Computed values

| Crystal | System | Method | Remark | Ionization potential [eV] |
|---|---|---|---|---|
| SnBiSbTe₄ | ultrathin sheet, 180°-twisted bilayer with Te directly above non-interfacial Te | PBEsol | doubtful | 4.81 |
| Al2TeSe | sheet, two layers, parallel, Se over Al | HSE06@PBE | doubtful | 5.47 |
| GeSSe | sheet | HSE03 | doubtful | 6.32 |
| stannic selenide | ultrathin sheet, parallel bilayer, Se-on-Sn stacking | LDA | - | 6.08 |
| platinum disulphide | ultrathin sheet, bilayer, 180° twist, S on top of S | r2SCAN | - | 6.33 |
| MoS2 | sheet, two layers, turned 180°, S over a hollow | HSE06 | - | 5.87 |
| nickelous bromide | ultrathin sheet | PBE | - | 5.90 |
| stannic sulfide | ultrathin sheet, parallel bilayer, S-on-Sn stacking | r2SCAN | - | 7.05 |
| gallium monoselenide | ultrathin sheet, bilayer, 180° twist, Se on top of Se | rev-vdW-DF2 | - | 5.79 |
| ordered In₀.₅Ga₀.₅S₀.₅Te₀.₅ | ultrathin sheet, 2L, θ = 180°, S atop Te | LDA | doubtful | 4.89 |
| Zn2PI | sheet, two layers, parallel, I over P | PBE+D3 | doubtful | 4.40 |
| WSSe | ultrathin sheet, 2L, θ = 180°, S atop W | PBE+D3(BJ) | doubtful | 4.32 |
| ordered In₀.₅Ga₀.₅Se₀.₅Te₀.₅ | ultrathin sheet, untwisted bilayer, Se facing a hollow of the other layer | r2SCAN+rVV10 | doubtful | 4.97 |
| indium(II) sulfide | ultrathin sheet, parallel bilayer, S-on-S stacking | HSE06@PBE | - | 6.70 |
| Bi2Se2Te | sheet, two layers, parallel, Se over Bi | LDA | - | 5.76 |
| boron nitride | ultrathin sheet, two monolayers stacked with a 180° twist, nitrogen over hollow sites | LDA | - | 6.16 |
| molybdenum(IV) telluride | ultrathin sheet, 2L, θ = 180°, Te atop Mo | rev-vdW-DF2 | - | 5.03 |
| molybdenum(IV) selenide | ultrathin sheet, 2L, θ = 180°, Se atop Mo | LDA | - | 5.31 |
| gallium monosulfide | ultrathin sheet | HSE06+D3(BJ) | - | 6.86 |
| zirconium disulphide | ultrathin sheet, bilayer, 180° twist, S on top of S | LDA | - | 6.47 |
| SbNbC2 | sheet, two layers, turned 180°, Sb over C | PBE+D3(BJ) | doubtful | 5.69 |
| ordered GaSe₀.₅S₀.₅ | ultrathin sheet, two monolayers stacked with a 180° twist, sulfur over hollow sites | PBE+D3(BJ) | doubtful | 5.43 |
| GeBiSbTe₄ | ultrathin sheet | rev-vdW-DF2 | doubtful | 5.38 |
| SnZnTe2 | sheet, two layers, turned 180°, Te over Te | PBEsol+D3 | doubtful | 5.74 |